Simulation summary

formula	symmetry	theory	remark	mean atomic volume [A^3/atom]
VAg₃	I4/mmm	DFT-PBEsol	not the ground state	16.3
Y4Cu2ZnGa	R-3m	r²SCAN+rVV10	-	21.6